First-principles data

Crystal  Space group  Case  Theory  Tensile surface stress averaged over directions [N/m]
triclinic C11H11NO5Zn(10-2) surface  P-1, #2  top layer H (out of COH2), then CH2 (out of C5H3), a half-occupied layer of H, O (out of O2H), a half-occupied layer of H, OH (out of O2H), a half-occupied layer of H, N, C4H (out of C5H3), C, ZnCH, O, 3 C, COH (out of COH2) and H  r2SCAN+rVV10  0.0
monoclinic Ag2HgS2Se2Si(100) surface  C2, #5  top layer a half-occupied layer of Ag, then Se  r2SCAN  -0.1
MgCdS2  P-4m2  (114) surface, ending in MgCdS2 over MgCdS2  r2SCAN  0.0
orthorhombic BaCaMnTe3(130) surface  Cmcm, #63  top layer Mn, then Ba  r2SCAN+rVV10  0.4